DFT results

ordered InP0.2As0.8 (R3m) by GGA-PBEsol → average volume per atom 27.7 A^3/atom
K3TaV2O9 (P4/mmm) by GGA-PBEsol → average volume per atom 11.5 A^3/atom
ordered Ga0.2Al0.8P (Imm2) by PBE+D2 → harmonic mean of the directional hole effective masses 0.322 m₀
Pb5SnS4Se2 (P1), +0.5% (001) biaxial strain by GGA-PBEsol (remark: doubtful: the gap is so narrow that the bands may be crossed or inverted) → calculated energy band gap 0.08 eV
In3Ga3As4Sb2 (Cm) by PET-MAD-S 1.6+D3(BJ) (machine-learned potential) → compression modulus 56 GPa
TaNb2N3 (Cm), -2.4% (001) biaxial strain by PET-OMAD-S (machine-learned potential) → energy difference ΔE with respect to the unstrained lattice 25.62 meV per atom, average of the two in-plane principal stresses (tension taken as positive) -16.75 GPa
InSbSeTe2 (Imm2) by GGA-PBE → average volume per atom 30.9 A^3/atom
InBN2 (Pmmn) by r2SCAN+rVV10 → calculated energy band gap 0.85 eV
LiNbO3-type LiTaO3, -1.5% uniaxial strain parallel to [11-20] by GGA-PBE → me* 0.95 m₀
Ru2Al9 (P21/c) by GGA-PBE → DOS near EF (about ±0.4 eV) 0.377 states/eV per atom, G_Hill 47.86 GPa, Hill Young's modulus EH 123.6 GPa
CoMoSi2 (P4/mmm) by GGA-PBE → average volume per atom 12.6 A^3/atom
ordered Hf0.5Ti0.5Si2 (F222) by PET-OMAD-S (machine-learned potential) → ΔHf -0.61 eV atom⁻¹
ordered Ga0.5Al0.5P (Cm) by GGA-PBEsol → mean distance d_avg of the 4 nearest atoms from the Ga site 2.359 Å
4H diamond (C) by CHGNet 0.3.0 (machine-learned potential) → G_Hill 219.5 GPa, Hill Young's modulus EH 542.0 GPa, elastic modulus C11 640.8 GPa, elastic modulus C12 217.3 GPa, elastic modulus C13 134.7 GPa, elastic modulus C33 814.1 GPa; vs observed: C (diamond, Fd-3m): shear modulus 535.7 GPa (298 K, isotropic average), Young's modulus 1000 GPa (type IIa)
CaSc2ZrO6 (R32) by BLYP (remark: doubtful: it includes the strain energy of another functional's geometry) → ΔHf -3.48 eV atom⁻¹
ordered AlAs0.5Sb0.5 (R3m) by PET-OMat-S (machine-learned potential) (remark: without LO-TO splitting) → highest-frequency Γ mode without LO–TO splitting 349 cm^-1